Computed values

Ga dangling bond (backed by two As and one O) with added F near the interface of Al2O3 on cation-terminated In0.5Ga0.5As(001), 0.4 Å deep in In0.5Ga0.5As, from interface 1 at its cation-terminated top (001) face bordering Al2O3 / HSE06 (remark: one site in one model; the site was built around H, so may be tight; a lower structure may be missing; not checked against measurements) / binding energy (positive if bound) relative to interstitial F 6.6 Å into the In0.5Ga0.5As (Fermi level at the VBM of In0.5Ga0.5As) 1.77 eV / binding energy (positive if bound) relative to interstitial F 6.6 Å into the In0.5Ga0.5As (Fermi level at mid-gap of In0.5Ga0.5As) 1.93 eV / binding energy (positive if bound) relative to interstitial F 6.6 Å into the In0.5Ga0.5As (Fermi level at the CBM of In0.5Ga0.5As) 1.93 eV